Simulation summary

| Compound | Symmetry | Case | Theory | Remark | Result | expt. |
|---|---|---|---|---|---|---|
| Co1 Ge3 Ti4 | #140 | (101)-oriented surface, 6.6 Å thick film | PBEsol | - | DOS near EF (about ±0.2 eV) 1.120 states/eV per atom | - |
| Br1 H2 Lu1 | - | neutral hydrogen monovacancy (10-fold site) in a sheet, supercell of 32 atoms | HSE12 | - | computed width of the largest electronic gap close to EF 1.903 eV; computed E_LUMO − E_HOMO 0.000 eV | - |
| In1 Nb1 Pt6 | #123 | neutral indium monovacancy, 32-atom supercell, referenced to the pure elements | r²SCAN+SOC | doubtful: it includes the strain energy of another functional's geometry | ΔEf 2.23 eV | - |
| Co1 Ge4 Ni1 | #69 | aluminum at the germanium position, 1/16 substitution | PBEsol | - | lattice constant a 8.133 Å; b 8.073 Å; c-axis lattice parameter 10.14 Å; ⟨d⟩ from the doped site to its 13 NNs 2.776 Å; relative change in mean atomic volume -0.283 % | - |
| Al1 In2 P1 Sb2 | #8 | silicon at the aluminum position (next to 2 P and 2 Sb), 1/6 substitution | r2SCAN | - | substitutional energy 1.80 eV | - |
| Ba6 S2 Se3 | #5 | - | SOGGA11 | - | formation enthalpy -1.76 eV/atom | - |
| Pd2 Sn1 Y1 | #194 | (10-10)-oriented surface, 3.9 Å thick film | PBEsol | doubtful | DOS near EF (about ±0.2 eV) 0.625 states/eV per atom | - |
| Cd4SnSe5 | I4/mmm | (100) surface, 6.0 Å film | r2SCAN | - | computed bandgap 0.00 eV | - |
| Ag1 O4 P1 Zn1 | #82 | (100)-oriented surface, 7.7 Å thick film | SCAN+rVV10 | - | computed bandgap 2.44 eV | - |
| Cr1 Cs2 I6 In1 | #225 | (110)-oriented surface, 12.5 Å thick film | HISS | not the ground state; doubtful: the k-mesh, or the interpolation on it, may be too coarse | electron affinity 5.42 eV | - |
| Co1 Ir1 Pd6 Zn8 | #139 | - | SOGGA | - | DOS near EF (about ±0.4 eV) 0.395 states/eV per atom | - |
| Zr | #225 | neutral vacancy, 27-atom supercell, referenced to the pure elements | HSE06 | doubtful: it includes the strain energy of another functional's geometry | ΔEf 2.13 eV | Zr (β (bcc), Im-3m): vacancy formation energy 1.75 eV |
| La1 N1 O2 Sc2 | #164 | neutral scandium monovacancy, supercell of 24 atoms | r2SCAN | - | DOS near EF (about ±0.4 eV) 0.197 states/eV per atom | - |
| Ga3 Ge2 Ir1 Mg3 | #189 | - | r2SCAN | - | atomic volume 17.5 Å^3/atom | - |
| Na2TaVSe4 | P-6m2 | (11-20) surface, 8.6 Å film | HISS | doubtful: the cells may be in different spin or electronic states, so their differences needn't come from the stated change | computed bandgap 0.48 eV | - |
| hcp Co | - | (0001)-oriented surface, 17.9 Å thick film | LDA (VWN) | doubtful: it includes the strain energy of another functional's geometry | specific surface energy 2.78 J/m2 | Co (β (HCP), P63/mmc): mean surface energy 2.1 J/m² |
| C1 V3 | #62 | - | r2SCAN | - | computed bandgap 0.00 eV | - |
| Ga1 In1 O6 W1 | #113 | (100)-oriented surface, 9.4 Å thick film | HSE06 | - | average nearest-neighbour interatomic distance 1.884 Å; slab thickness between the outermost nuclei 9.204 Å; shortest interatomic distance d_min 1.760 Å | - |
| Cu2 In2 Sb1 | #12 | - | PET-MAD-S 1.6 (machine-learned potential) | - | G_Hill 8.89 GPa; polycrystalline Young's modulus (Hill) 25.50 GPa; isotropic Poisson ratio (VRH) 0.434; polycrystalline longitudinal sound velocity 3.148 km s⁻¹; isotropic aggregate VS 1.076 km s⁻¹; θD from the mean sound velocity 132.7 K | - |
| O5 Ru2 | #12 | (100)-oriented surface, 7.7 Å thick film | WC | - | specific surface energy 0.79 J/m2 | - |
| Ge13 Sn1 | #1 | neutral germanium monovacancy (site 2 of 13), supercell of 28 atoms | HSE06 | - | DOS near EF (about ±0.4 eV) 0.152 states/eV per atom | - |
| In7 Ru1 Sb8 | #42 | near pair | MACE-MPA-0 (machine-learned potential) | - | energy change ΔE on forming the pair from isolated defects 0.134 eV | - |
| Hf1 Nb2 O8 Ti1 | #25 | - | rMS-RPBEl | - | DOS near EF (about ±0.4 eV) 0.263 states/eV per atom | - |
| Pb2 Se2 Sn1 Te1 | #164 | bismuth at the tellurium position, 1/4 substitution | PBEsol | - | computed E_LUMO − E_HOMO 0.000 eV | - |